Computed values

With r2SCAN, we obtain for a Hf-on-Sc substitution (Hf_Sc) in half-Heusler ScNiSb in F-43m (12.5% Hf doping) an a-axis length of 6.079 Å, an average distance from the dopant site to its 4 nearest neighbors of 2.587 Å and a relative change in volume per atom of -0.216 %.
Calculations on VRu4Si3 in P4/mmm with r2SCAN yield an a-axis length of 4.142 Å and a c of 5.875 Å.
Calculations on a neutral vacancy on the Ag sublattice (V_Ag) in Ag1 Br3 Rb2 in Pnma (48-atom host supercell) with PBE0 (remark: doubtful) yield a total spin moment ms of the cell of 1 μ_B.
With HSE06, we obtain for the neutral H interstitial (H_i) in Pb2 Sn1 Sr1 Te4 in P4/mmm (32-atom host supercell) a computed largest eigenvalue gap in the neighborhood of the Fermi level of 0.289 eV and a computed gap between the highest occupied and lowest unoccupied levels of 0.000 eV.
Calculations on Mo1 S6 V2 in C2/m with r²SCAN+D3(BJ) yield a volume of 17.6 Å³/atom.
With PBEsol, we obtain for C4 Cr4 Mo2 Nb1 Zr1 in I4mm an E_f of -0.23 eV/atom.
Calculations on B4 Nb1 V3 in Cm with RPA@r²SCAN yield an energy of mixing ΔE_mix (reference states: NbB and VB, both in space group Cmcm) of 40.99 meV per atom.
Calculations on a Pb-on-Al substitution (Pb_Al) (13-fold site) in Al3 Fe1 Mn2 in P4/mmm (1 of 12 replaced) with HSE06 yield a density of electronic states g(E) within roughly 0.4 eV on either side of the Fermi level of 0.332 states/eV per atom, a spin polarization ratio near the Fermi energy of -43.72 %, a total spin moment ms of the cell of 31.51 μ_B and a maximum atom-resolved spin moment of 3.803 μ_B.